| Compound | Case | Method | Mean BEC of Zr [e] | Mean BEC of O [e] | Mean BEC of S [e] |
|---|---|---|---|---|---|
| monoclinic (P21/c) ZrO₂ with S on 1.56% of the anion sites | supercell of Zr₃₂O₆₃S, σij = 0 for all components | r2SCAN+rVV10 | 5.31 | -2.67 | -2.00 |